Computed values

Within HSE06@PBE, diamond cubic Si (Fd-3m) is found to have a theoretical minimum direct band gap of 3.291 eV. In experiments on it, the smallest direct gap is 3.37 eV (298 K).